Simulation summary

crystal, symmetry, functional, formation energy per atom [eV atom⁻¹]
Hf2Br3Cl3, Pmmn, r²SCAN+rVV10, -1.75